Calculated properties

Q: What does transition-state theory with Eckart tunneling on ωB97M-V//ωB97X-D3(BJ) give for the gas-phase abstraction reaction of RhCl3 with CH3 to give RhCl2 and CH3Cl (remark: not checked against measurements; in ωB97M-V at 300 °C it's limited by collisions, so only an upper bound; a ground state's spin is unsure; needs a change of spin, so may be far slower; overstated, as the saddle lies below the reactants)?
A: The log10 of the reaction probability per collision (100 °C, doublet path, high-pressure limit) is 0.0, the log10 of the reaction probability per collision (200 °C, doublet path, high-pressure limit) is 0.0, the log10 of the reaction probability per collision (300 °C, doublet path, high-pressure limit) is 0.0 and the log10 of the reaction probability per collision (400 °C, doublet path, high-pressure limit) is 0.0.

Task: estimate the r²SCAN with HSE06 band edges result for substitutional phosphorus on the oxygen site in alpha-quartz germanium oxide (P3121) (remark: such peaks were too low in GaN; this method missed its lab check on levels).
Answer: peak emission energy Eem for hole capture at charge -1 (if radiative) 3.09 eV

Task: estimate the r2SCAN meta-GGA result for an O atom (bonded to 1 In, 1 Ga and 1 Zn; 2.03 Å from the defect) at interstitial H (charge +1; as a hydroxyl; nearest metals Zn at 2.4 Å, Zn at 2.5 Å, In at 2.7 Å, Ga at 2.7 Å and Zn at 2.8 Å) in amorphous InGaZnO4 (cooled at 3 K/ps) (remark: such values missed their lab check; a learned potential made the glass; includes a lasting rearrangement of the glass).
Answer: oxygen-17 quadrupolar coupling C_Q 5.33 MHz and EFG asymmetry parameter η 0.37

Q: What does scalar-relativistic LDA give for an isolated pair of neutral Re atoms (lowest electronic state found, relative to the separate atoms) (remark: not checked against measurements)?
A: The interatomic potential energy U(r) at r = 1 Å is 272.1 eV.

Task: estimate the harmonic transition-state theory on optB88-vdW//rev-vdW-DF2 result for bond scission in adsorbed SiCl2 yielding SiCl* + Cl* on the Si/Ti-terminated (131) plane of the C54 polymorph of TiSi2 (Miller indices for a < b < c) (remark: the same calculation in rev-vdW-DF2 missed its lab check on barriers).
Answer: log10 of the rate constant of the forward reaction in s⁻¹ at 200 °C 12.3, log10 of the rate constant of the forward reaction in s⁻¹ at 300 °C 12.3, log10 of the rate constant of the forward reaction in s⁻¹ at 400 °C 12.4, log10 kb (s⁻¹ per site, unit coverages) at 300 °C 9.3 and log10 of the reactive uptake coefficient per gas-surface collision at T = 300 °C 0.0

Q: What does transition-state theory on optB88-vdW//r²SCAN+rVV10 give for the reaction Si-H* + GeH4 → Si-GeH3* + H2 on Si0.5Ge0.5(100)(2×1) at 1 ML H coverage (one H on each dimer atom) (1.22 nm² periodic slab, gas held at 10 Pa) (remark: r2SCAN+rVV10 missed its lab check on sticking probabilities; one random arrangement of the alloy; other bonds change too; with estimated vibrations)?
A: The log₁₀ of the net reaction rate per surface site (s⁻¹) at 150 °C, side reactions ignored is -20.0, the log₁₀ of the net reaction rate per surface site (s⁻¹) at 250 °C, side reactions ignored is -15.7, the log₁₀ of the net reaction rate per surface site (s⁻¹) at 350 °C, side reactions ignored is -12.8 and the log₁₀ of the net reaction rate per surface site (s⁻¹) at 450 °C, side reactions ignored is -10.6.

Q: What does transition-state theory on ωB97M-V//r²SCAN+rVV10 give for the reaction SiH4(g) → SiH3* + H* (dissociative adsorption; SiH3 goes to the As atom and H to the Ga atom) at two bonded surface atoms (bare Ga and bare As) on (2×2) reconstruction of clean GaAs(111)A (lateral cell area of 1.66 nm²) (remark: r2SCAN+rVV10 missed its lab check on barriers; a higher saddle may lie on the way)?
A: The log10 r (r in s⁻¹ per free site), from the gas phase at 1 Torr and 400 °C is -4.7, the log10 r (r in s⁻¹ per free site), from the gas phase at 1 Torr and 550 °C is -3.4, the log10 r (r in s⁻¹ per free site), from the gas phase at 1 Torr and 700 °C is -2.5, the log10 k (s⁻¹) for barrier crossing from the adsorbed state, 400 °C is 2.4 and the log10 k (s⁻¹) for barrier crossing from the adsorbed state, 550 °C is 3.9.

Task: estimate the r²SCAN + Landauer transport result for interstitial C at the asymmetric 52.2° grain boundary (3 -4 0)/(2 -11 10) (Σ75) in fcc Ir (site ranked 1 of 160 from the most stable by a learned potential, 0.9 solute atoms per nm²) (remark: this method missed its lab check on pure metals' clean boundaries).
Answer: ΔRA relative to the clean boundary 0.022 fΩ m², specific resistance 0.609 fΩ m², mean reflection coefficient for electrons arriving from the (3 -4 0) grain 55.6 %, mean reflection coefficient for electrons arriving from the (2 -11 10) grain 54.9 % and ballistic Landauer conductance per unit area 0.9065 ×10¹⁵ S/m²